r2SCAN run on BeZn2P2 [I41/amd] finished: bulk modulus = 86 GPa
r2SCAN+rVV10 with HSE06 band edges run on Pt (100)/SrHfO3 (010) contact, coincidence cell 2 (remark: this method failed a lab check: a barrier's change between two metals on one substrate) finished: electron barrier = 3.20 eV, hole barrier = 2.54 eV
r2SCAN+rVV10 with HSE06 band edges run on Al (110)/hexagonal Si3N4 (10-10) contact, coincidence cell 2 (remark: this method failed a lab check: a barrier's change between two metals on one substrate) finished: electron barrier = 2.73 eV, hole barrier = 3.06 eV
HSE06 with spin–orbit coupling run on Si1−xGex (x = 0.34375)/Si1−xGex (x = 0.625) interface, coherently strained to (001)-oriented Si0.25Ge0.75 finished: electron barrier from the first layer into the second = 0.268 eV, hole barrier from the first layer into the second = -0.152 eV, computed first layer's gap = 0.754 eV, computed second layer's gap = 0.869 eV
HSE06 with spin-orbit coupling where it matters run on pyrochlore Tl2Ge2O7 finished: mean electron effective mass = 0.17 electron masses
HSE06 with spin–orbit coupling run on GaAs1−xSbx (x = 0.875)/AlAs interface, coherently strained to (001)-oriented In0.4375Ga0.5625As finished: electron barrier from the first layer into the second = -0.258 eV, hole barrier from the first layer into the second = 1.29 eV, computed first layer's gap = 0.678 eV, computed second layer's gap = 1.71 eV
r2SCAN+rVV10 run on Fm-3m BaF2(110) on Fm-3m Xe(110), fit 2 finished: work of separation = 0.176 J/m², shortest distance across = 3.56 Å, interface dipole = -0.167 eV
r2SCAN with HSE06 band edges run on Ru2Si deposited on BAs (001) (remark: this method failed a lab check: a barrier's change between two contacts on one III–V crystal; this method failed a lab check: a barrier's change between two nitrides or other such compounds on Si or Ge) finished: electron barrier = 1.41 eV, hole barrier = 0.353 eV
r2SCAN+rVV10 run on MgAl2O4 (100) on top of cubic C (100) finished: shortest distance across = 1.40 Å
r2SCAN+rVV10 run on NaCl (110) on top of CaNb2O6 (100) finished: work of separation = 1.01 J/m², shortest distance across = 2.17 Å, interface dipole = 3.38 eV
HSE06 with spin–orbit coupling run on AlAs0.1875P0.625Sb0.1875/GaP interface, coherently strained to (110)-oriented GaP finished: electron barrier from the first layer into the second = 0.847 eV, hole barrier from the first layer into the second = 0.317 eV, computed first layer's gap = 1.06 eV, computed second layer's gap = 2.22 eV
r2SCAN+rVV10 with HSE06 band edges run on Cu (100)/SrWO4 (001) contact (remark: this method failed a lab check: a barrier's change between two metals on one substrate) finished: electron barrier = 1.16 eV, hole barrier = 4.78 eV
r2SCAN+rVV10 with HSE06 band edges run on SnSe2/GeS van der Waals heterostructure finished: electron barrier from the lower sheet into the upper = -1.78 eV
r2SCAN+rVV10 run on Nb5N6 (0001) on top of CdTe (111)B (remark: this method failed a lab check: work of separation) finished: work of separation = 1.46 J/m²
r2SCAN+rVV10 run on monoclinic ZrO2 (110) on top of Zn2V2O7 (110) finished: work of separation = 1.47 J/m², shortest distance across = 1.91 Å, interface dipole = -0.947 eV
r2SCAN+rVV10 with HSE06 band edges run on Fm-3m SrF2(111) on R-3m RbNdO2(0001) (remark: 4f levels left out) finished: valence offset (film less substrate) = -6.44 eV, conduction offset (film less substrate) = -2.16 eV